First-principles data

PET-MAD-S 1.6 (machine-learned potential) run on BaRhCu2 [R3m] finished: elastic constant C44 = 11.42 GPa, Poisson's ratio (Hill average) = 0.330
r2SCAN+D3(BJ)-ATM run on In2GaAl2Sb5 [R3m], pressure: 2 GPa finished: volume = 30.1 Å³ per atom